First-principles data

The ligand transfer F* + BCl3 → Cl* + BFCl2, which hands Cl to a top Mg atom (originally bonded to 5 F; already with 1 Cl in place of as many F) on MgF2(110) (1.58 nm² cell) was studied in rev-vdW-DF2//r²SCAN+rVV10 (remark: r2SCAN+rVV10 missed its lab check on barriers; a lower path may exist; the product has a lower form), where its overall barrier (largest rise from any state to a later one, desorption included) equals 1.31 eV.
A Ta<sub>Ga</sub> center in zinc-blende gallium arsenide (space group F-43m) (μ<sub>tot</sub>(q = +1) = 1 μB, μ<sub>tot</sub>(q = 0) = 2 μB) was studied in r²SCAN, where its mass-weighted displacement ΔQ between the charge states (+1/0) equals 1.22 amu^½ Å and its largest displacement of an atom between the charge states (+1/0) equals 0.04 Å.
An In atom (bonded to 6 O at 2.12 to 2.30 Å) in amorphous In-Zn oxide (In:Zn = 5:1) (defect-free, quenched sample 6) was studied in LAK on r²SCAN geometries (remark: such values missed their lab check, which had only other elements; a learned potential made the glass), where its quadrupole coupling C_Q of ¹¹⁵In equals 121 MHz.
Within BEEF-vdW on rev-vdW-DF2 geometries, an ordered monolayer of the sulfonic acid C18H38O3S (R-SO3H → RSO3* + H*, R = octadecyl, H* on a surface anion) on bare monoclinic ZrO<sub>2</sub>(001) substrate (remark: not checked against measurements; the surface may rebuild to a lower form; a small difference, which magnifies errors; at one density or more, includes a rearrangement of the surface) is found to have a reaction energy per added molecule (on going from 2.48 to 3.73 per nm², negative if favourable) of -2.8 eV.
Within optB88-vdW//rev-vdW-DF2, O<sub>2</sub>* → 2 O* on CH<sub>3</sub>-precovered Ru(0001) (5.9 CH<sub>3</sub>/nm²) (simulation cell of 1.02 nm² in the surface plane) (remark: the same calculation in rev-vdW-DF2 missed its lab check on clean surfaces' barriers) is found to have a reverse activation barrier from the separately adsorbed products of 3.40 eV.
Within GGA-PBEsol, interstitial C at the coincidence interface of Si-terminated CoSi2(111) with N-terminated wurtzite AlN(000-1) (area per solute 1.10 nm², supercell with 9:13 surface cells, rotation angle 13.9°, in-plane strains in AlN of 0.7% and 0.7%) (remark: not checked against measurements; an idealized interface, with no sites tried inside the AlN; it's nearly two separate defects in one place) is found to have a segregation energy from its most stable form, which pushes one Co off its site into an interstice, in bulk CoSi2 (negative if bound) (most stable site) of -1.60 eV.
Within PBEsol ΔSCF on r²SCAN+rVV10 geometries, a surface Ti atom (bonded to 8 Si, and to Al of the adsorbate; level with the adsorbate-free surface's top heavy atom) beside reacted AlHMe2 (split into C2H6Al (on Si and Ti) and H (on Si and Ti)) on TiSi<sub>2</sub>(001) (Strukturbericht C54, clean surface) (at a coverage of 0.64/nm²) (remark: its lab check passed, but had no case like this; the thin slab distorts; the surface is metastable, as it has a lower form; other products may be lower) is found to have a core-level Ti 2p3/2 binding-energy shift (relative to the substrate's own line) of 0.56 eV.
diffusion of the interstitial O in bulk tetragonal MoSi2 was studied in GGA-PBEsol (remark: the same calculation in r2SCAN missed its lab check), where its migration barrier equals 0.87 eV.